Computed values

TiSnF6 (R-3, No. 148) / DD-r2SCANH with spin-orbit coupling / calculated band gap: 5.3 eV
LiZrPtIn (F-43m, No. 216), temperature: 600, bands: hse06, carriers: holes, doping: 19 / r2SCAN's bands fitted to HSE06's (with spin-orbit coupling) / input bandgap (HSE06+SOC): 1.45 eV
LiGe3As3 (R3m, No. 160) / r2SCAN+rVV10, from the optical spectrum / ωp,intra: 3.67 eV
Y2Re3In (R-3m) / revTPSS / average volume per atom: 19 Å³/atom